DFT results

| crystal | space group | case | functional | lowest optical phonon at the zone centre (negative if imaginary) [cm⁻¹] |
|---|---|---|---|---|
| LaEuTi2O6 | P4/mmm | - | PET-OMat-S (machine-learned potential) | 39.32 |
| tetragonal Al3 As2 P1 | I-4m2 | - | SevenNet-0+D3(BJ) (machine-learned potential) | 98.77 |
| trigonal Cu2 P4 Pb3 Zn2 | P-3m1 | - | PET-OMat-S (machine-learned potential) | 23.55 |
| orthorhombic As4 Cu4 Y3 | Immm | - | GGA-PBEsol | 25.25 |
| tetragonal Ir5 Pt1 | P4/mmm | - | GAM | 78.84 |
| rhombohedral Fe1 Sb3 Te4 Y8 | R-3m | - | MACE-MPA-0 (machine-learned potential) | 44.69 |
| monoclinic Ba1 Ge1 S4 Sr1 | P2₁/m | - | MACE-MPA-0 (machine-learned potential) | -48.62 |
| MoIr3 | I4/mmm | - | SevenNet-0 (machine-learned potential) | 79.09 |
| trigonal As1 H1 Mg1 Ra1 | P3m1 | - | PET-MAD-S 1.6 (machine-learned potential) | 79.87 |
| trigonal Bi1 Cu2 In5 Ni2 | P3m1 | - | SevenNet-l3i5 (machine-learned potential) | 35.14 |
| In2Al2PSb3 | P-4m2 | - | PET-OMat-S (machine-learned potential) | 44.90 |
| Ga4AlInN6 | Cmmm | +0.8% uniaxial strain along [001] | r²SCAN | 61.48 |